CdMgB<sub>2</sub>C<sub>2</sub> in #25
functional: PET-OMat-S (machine-learned potential)
remark: doubtful: it relaxed to a cell whose proportions differ from the given one's by over 8%
energy of formation: 0.34 eV/atom

PtAu in R-3m
functional: MACE-MPA-0 (machine-learned potential)
energy of formation: 0.03 eV/atom

GaInY<sub>2</sub>S<sub>6</sub> in #187
functional: PBE
remark: doubtful: it includes the strain energy of another functional's geometry
energy of formation: -1.27 eV/atom

HfPd<sub>4</sub>Si in #59
functional: PBE
energy of formation: -0.64 eV/atom

Sr2HfSnO6 in Fm-3m
functional: PBE
energy of formation: -2.81 eV/atom

MoZrN<sub>2</sub> in #164
functional: PBE
energy of formation: -0.83 eV/atom

ZnNb in #123
functional: PET-MAD-S 1.6 (machine-learned potential)
energy of formation: -0.13 eV/atom

WS<sub>3</sub> (tungsten(VI) sulfide) in #129
functional: PBEsol
remark: doubtful: it includes the strain energy of another functional's geometry
energy of formation: -0.07 eV/atom

CsKH<sub>6</sub>SnO<sub>6</sub> in #146
functional: SevenNet-0 (machine-learned potential)
energy of formation: -1.37 eV/atom

Hf<sub>2</sub>SrBaO<sub>6</sub> in #123
functional: PBE
remark: doubtful: it includes the strain energy of another functional's geometry
energy of formation: -3.28 eV/atom

TaHfGe<sub>2</sub>Si<sub>2</sub> in #5
functional: vdW-DF-cx
energy of formation: -0.43 eV/atom

CoRu2Si6 in P-3m1
functional: PBE
energy of formation: -0.27 eV/atom